Calculated properties

| Compound | Symmetry | Case | Method | Remark | κel (DMFT, PM phase, T = 600 K) [W/m·K] |
|---|---|---|---|---|---|
| AgRuO4 | I41/a | - | r²SCAN+DMFT at 600 K | with mostly assumed scattering | 6.1 |
| ZnCoSc2 | Fm-3m, cubic | double counting: fixed, bands: r2scan, kelvin: 600 | r²SCAN+DMFT at 600 K with a fixed double counting | with mostly assumed scattering | 36.7 |
| Y4Co4Ga | C2/m | - | r²SCAN+DMFT at 600 K with a fixed double counting | with mostly assumed scattering | 15.5 |
| Tc4FeAl5 | Pmmm | - | r²SCAN+DMFT at 600 K with a fixed double counting | with mostly assumed scattering | 67.2 |